DFT results

compound & space group & case & method & remark & result & measured \\
\hline
MgSc2Co & P4/mmm & Zr incorporated on the Sc sublattice (Zr_Sc), 1-in-16 replacement & HSE06 hybrid DFT & - & M_tot per cell 9.169 μ_B; maximum spin magnetic moment on a single atom 1.733 μ_B & - \\
3R-tantalum diselenide & - & - & r2SCAN meta-GGA & - & density of states N(E) averaged over approximately EF ± 0.4 eV 0.627 states/eV per atom & - \\
Rb2CrF5 & P4/mmm & O incorporated on the F sublattice (O_F) (2-fold site), 1-in-20 replacement & HSE06 hybrid DFT & - & calculated HOMO-LUMO gap 2.817 eV; M_tot per cell 1 μ_B; maximum spin magnetic moment on a single atom 2.561 μ_B & - \\
Cd6SSe2Te3 & Pmm2 & - & DD-r2SCANH & - & calculated largest eigenvalue gap in the neighborhood of the Fermi level 1.640 eV; calculated HOMO-LUMO gap 1.640 eV & - \\
Hf4NiGe4 & C2/m & (110) slab, d_slab = 6.9 Å & GGA-PBEsol & - & E_surf 2.2 J m⁻² & - \\
La4RuZn3 & Fmmm & - & r2SCAN meta-GGA & - & calculated density 7.005 g cm⁻³; average nearest-neighbour interatomic distance 3.167 Å; average nearest-neighbor distance around Ru (CN = 8) 3.151 Å & - \\
AgAuGa2Se4 & I-4 & - & HSE06 hybrid DFT & - & formation energy per atom -0.5 eV per atom & - \\
Rh3PtAl4 & P4/mmm & neutral Pt on the Al site (Pt_Al) (next to 8 Rh), 32-atom supercell, elemental reference states & r2SCAN+SOC & - & energy of formation 2.7 eV & - \\
Bi2Te3 (bismuth telluride) & Pnma & 2D slab, 2 ML & DFT-LDA & - & ionization potential 5.2 eV & Bi2Te3 (R-3m): ionisation energy 5.3 eV (photoemission threshold) \\
Hf2Al2Si2C5 & R3m & neutral Si-on-Al antisite (3-fold site), 44-atom cell, from the pure elements & GGA-PBEsol & - & energy of formation 1.2 eV & - \\
BaZnO2 (barium zincate) & P3121 & - & HISS & - & calculated energy gap 4.8 eV & - \\
Au5AgZn4 & P4/mmm & In incorporated on the Zn sublattice (In_Zn) (8-fold site), 1-in-16 replacement & r2SCAN meta-GGA & - & density of states N(E) averaged over approximately EF ± 0.4 eV 0.239 states/eV per atom & - \\
Co3NiAl4 & P4/mmm & Mn incorporated on the Co sublattice (Mn_Co) (site 2 of 2), 1-in-12 replacement & GGA-PBEsol & - & cell length a 2.848 Å; c 11.25 Å; average distance from the impurity site to the 8 nearest atoms 2.437 Å; ΔV/V (per-atom volumes) 0.258 % & - \\
NaCoNi2O6 & C2/m & - & GGA-PBEsol & doubtful & direction-averaged hole mass mh (harmonic mean) 6.388 m₀ & - \\
TaNb6 & I4/mmm & neutral Ta on the Nb site (Ta_Nb) (site 2 of 3), in the tantalum-rich limit, using a cell of 35 atoms & r2SCAN meta-GGA & - & energy of formation 0.0 eV & - \\
Ba2IrNiZn6 & R-3m & (10-10) slab, d_slab = 7.6 Å & HSE06 hybrid DFT & - & calculated energy gap 0.0 eV & - \\
Zn4Ga5Al2 & C2/m & - & PET-OMat-S (machine-learned potential) & - & cell volume per atom 18 Å³ per atom & - \\
MgScAu2 & Fm-3m & - & r2SCAN meta-GGA & - & formation energy per atom -0.8 eV per atom & - \\
ordered YAs0.2Sb0.8 & I4/mmm & (110) slab, d_slab = 12.1 Å & DFT-LDA & doubtful: it includes the strain energy of another functional's geometry & E_surf 0.8 J m⁻² & - \\
Ti2RuNi2Al5 & P4/mmm & - & r2SCAN meta-GGA & - & cell length a 2.903 Å; c 16.47 Å & - \\
Ba3TaN3 & Cmcm & - & LAK & - & calculated energy gap 0.7 eV & - \\
ScPdAu4 & C2/m & (010) slab, d_slab = 4.3 Å & v2-sregTM & - & calculated energy gap 0.0 eV & - \\
Ti2As & P31m & - & HSE06 hybrid DFT & - & density of states N(E) averaged over approximately EF ± 0.4 eV 0.675 states/eV per atom & - \\
Hf3TiSe8 & P2/m & sheet, 2 layers & HSE06+D3 & - & calculated energy gap 0.8 eV & - \\
ordered InP0.625As0.375 & Cm & - & HSE06 hybrid DFT & - & formation energy per atom -0.3 eV per atom & - \\
K8Na3Tl13 & R-3m & neutral Na on the Tl site (Na_Tl) (next to 5 K, 1 Na and 6 Tl), 24 atoms per supercell & r2SCAN meta-GGA & - & density of states N(E) averaged over approximately EF ± 0.4 eV 0.389 states/eV per atom & - \\
Pb6S4SeTe & Cm & neutral Te on the S site (Te_S) (site 2 of 4), 36 atoms per supercell & DSH & - & calculated largest eigenvalue gap in the neighborhood of the Fermi level 1.269 eV; calculated HOMO-LUMO gap 1.269 eV & - \\
Y4InS2 & P21/m & neutral Y vacancy (4-fold site), 28-atom cell, from the pure elements & SevenNet-0 (machine-learned potential) & - & energy of formation 1.5 eV & - \\
ScTiNi & P-62m & (10-10) slab, d_slab = 14.5 Å & HSE06 hybrid DFT & - & workfunction 3.4 eV & - \\
Zr3VIn2C2 & P3m1 & P incorporated on the C sublattice (P_C) (next to 3 V and 3 Zr), 1-in-8 replacement & r2SCAN+D3(BJ)-ATM & doubtful: the cells may be in different spin or electronic states, so their differences needn't come from the stated change & substitutional energy -0.6 eV & - \\
KPbF2Br & Cmcm & (110) slab, d_slab = 10.8 Å & HSE06 hybrid DFT & - & calculated smallest valence-to-conduction band gap at the same k-point 4.976 eV & - \\
HfNi6Si4 & P-6m2 & neutral missing Ni atom (v_Ni) (12-fold site), 33 atoms per supercell & rMS-RPBEl & doubtful: the average over energy may be far from the value at the Fermi level itself, and can even change the other way & density of states N(E) averaged over approximately EF ± 0.4 eV 0.466 states/eV per atom & - \\